fcc Cu(100) on orthorhombic SrHfO3(010) was studied in r2SCAN+rVV10 (remark: this method failed a lab check: work of separation), where its interface separation energy equals 1.35 J/m^2.
cubic BaSe(100) on orthorhombic AlGaN2(010) [wurtzite (10-10)] was studied in r2SCAN+rVV10, where its interface separation energy equals 0.742 J/m^2, its minimum interfacial distance equals 2.58 angstrom and its interface dipole barrier equals -1.55 eV.
Pnma Cr3C(010) on Cmcm SnSe(010) was studied in r2SCAN+rVV10 (remark: this method failed a lab check: work of separation), where its interface separation energy equals 2.50 J/m^2.
Within r2SCAN+rVV10, cubic MgSe(100) on tetragonal BaTiO3(100) is found to have an interface separation energy of 0.993 J/m^2, a minimum interfacial distance of 2.30 angstrom and an interface dipole barrier of 0.225 eV.
rhombohedral Bi2Te2Se(0001) on rhombohedral Bi2Te2S(0001) was studied in r2SCAN+rVV10, where its interface separation energy equals 0.298 J/m^2, its minimum interfacial distance equals 3.87 angstrom and its interface dipole barrier equals -0.00352 eV.
β-Mg2Si(110) on TiO2(110) [P42/mnm] was studied in r2SCAN+rVV10, where its interface separation energy equals 1.71 J/m^2, its minimum interfacial distance equals 2.05 angstrom and its interface dipole barrier equals -0.812 eV.
Within r2SCAN+rVV10, Cmce P(010) on Fm-3m K2PtCl6(111) is found to have an interface separation energy of 0.263 J/m^2, a minimum interfacial distance of 3.35 angstrom and an interface dipole barrier of -0.341 eV.
cubic TiN(100) on orthorhombic YAlO3(001) was studied in r2SCAN+rVV10 (remark: this method failed a lab check: work of separation), where its interface separation energy equals 1.45 J/m^2.